Simulation summary

pristine (111) facet of Cu, ordered monolayer of the carboxylic acid C12H22O2 (R-COOH → RCOO* + ½ H2, R = undec-10-enyl), packing density 3.64 molecules/nm², 1 per supercell by optB88-vdW on rev-vdW-DF2 geometries (remark: this kind of calculation missed its lab check; such changes were mostly too negative; noisy by about 0.05 eV) -> change in work function on coating -0.65 eV